formula; system; functional; remark; result
reaction Rh(C2H4)2(acac)* → Rh(C2H4)(acac)* + C2H4* on Rh(111) precovered with 10.2 Si per nm²; 1.57 nm² cell, acac: acetylacetonate; harmonic transition-state theory on RPBE//rev-vdW-DF2; "no saddle was found on the path; may be too fast, as any rise to the separated fragments isn't counted; further bonds break past the saddle"; log10 of the reactive sticking coefficient at 300 °C 0.0
conversion of adsorbed HCOOH to adsorbed CHOH plus adsorbed oxygen on Ru(10-15) covered beforehand by 1.2 DMBD per nm²; 1.69 nm² cell, dmbd: 2,3-dimethylbutadiene; harmonic transition-state theory on RPBE//rev-vdW-DF2; any barrier to entering the layer is left out; log10 γ (reaction probability per gas-phase collision with the surface, no blocking by the layer, 300 °C) -6.3
the reaction N2O* → N2* + O* on Ir(111) precovered with 3.1 acac per nm²; 1.61 nm² cell, acac: acetylacetonate; harmonic transition-state theory on optB88-vdW//rev-vdW-DF2; "the same calculation in rev-vdW-DF2 missed its lab check on clean surfaces' barriers; the layer has a lower arrangement that the search missed; the search may have missed a lower arrangement of the layer"; log10 γ (reaction probability per gas-phase collision with the surface, no blocking by the layer, 300 °C) 0.0
HCOOH* → HCOO* + H* on acac-precovered Mo(321) (1.8 acac/nm²); 1.67 nm² cell, acac: acetylacetonate; harmonic transition-state theory on optB88-vdW//rev-vdW-DF2; "the same calculation in rev-vdW-DF2 missed its lab check on clean surfaces' barriers; the layer has a lower arrangement that the search missed; any barrier to entering the layer is left out"; log10 γ (reaction probability per gas-phase collision with the surface, no blocking by the layer, 300 °C) 0.0